{"compound": "clausthalite (lead selenide)", "system": "(110) surface, 13.2 Å film", "method": "r2SCAN+rVV10", "remark": "doubtful: it includes the strain energy of another functional's geometry", "E_surf [J/m2]": 0.5}
{"compound": "Pt5S2Se8", "space_group": "P1", "method": "rVV10", "cell length a [Å]": 3.784, "lattice parameter b [Å]": 5.148, "c-axis lattice parameter [Å]": 16.49}